DFT results

Crystal; Case; Theory; Remark; Result
amorphous SiO₂ with 4.1×10¹⁴ OH/cm²; N,N-dimethylaniline adsorbed, surface cell area 1.45 nm²; r2SCAN+rVV10; "one patch of a glass that a learned potential made; the slab has a lower form"; "minimum interatomic distance between C of the adsorbed molecule and H of the substrate surface 2.24 angstrom; Bader net charge of the adsorbate 0.08 e"
amorphous Al2O3 with 7.2 OH per nm²; "Mo(CO)6 adsorbed on a full inhibitor layer of benzotriazole (bound by benzotriazole + OH* → C6H4N3* + H2O; 3.6 per nm²), less one molecule per cell,, 1.11 nm² cell"; r2SCAN+rVV10; "one patch of a glass that a learned potential made; the slab has a lower form"; "minimum interatomic distance between C of the adsorbed molecule and H of the substrate surface 2.52 angstrom; precursor Mo height above the top non-hydrogen atom of the undisturbed layer 0.0 angstrom; Bader net charge of the adsorbate -0.05 e"
a-Si₃N₄ with 4.3 NH₂/nm² and 4.3 NH/nm²; "(cyclopentadienyl)tris(dimethylamido)hafnium adsorbed on a full inhibitor layer of methanesulfonic acid (bound by MeSO3H + NH2* → CH3SO3* + NH3; 3.4 per nm²), less one molecule per cell,, surface cell area 1.16 nm²"; r2SCAN+rVV10; "one patch of a glass that a learned potential made; the slab has a lower form"; "minimum interatomic distance between C of the adsorbed molecule and H of the substrate surface 2.38 angstrom; precursor Hf height above the top non-hydrogen atom of the undisturbed layer 1.5 angstrom; Bader net charge of the adsorbate 0.04 e"
TiN(111) with a full monolayer of O at the next-layer N lattice sites and 1/3 ML H bonded to O; "tricarbonyl(trimethylenemethane)ruthenium adsorbed on a full inhibitor layer of trimethoxy(propyl)silane (bound by Si(nPr)(OMe)3 + H* → SiC5H13O2* + CH4O; 1.8 per nm²), less one molecule per cell,, surface cell area 1.62 nm²"; r2SCAN+rVV10; -; "minimum interatomic distance between C of the adsorbed molecule and H of the substrate surface 2.22 angstrom; precursor Ru height above the top non-hydrogen atom of the undisturbed layer 0.2 angstrom; Bader net charge of the adsorbate 0.01 e"
a-MoO₃ surface (4.1 OH nm⁻²) representing the native oxide of molybdenum; bis(cyclopentadienyl)dimethylhafnium adsorbed, surface cell area 1.46 nm²; r2SCAN+rVV10; one patch of a glass that a learned potential made; "minimum interatomic distance between C of the adsorbed molecule and H of the substrate surface 2.18 angstrom; Bader net charge of the adsorbate 0.10 e"